Computed values

CdZnO2 [P2], Ga substituting for Cd (site 2 of 2), 1 in 6 by PET-OMat-S (machine-learned potential) → substitution energy -1.19 eV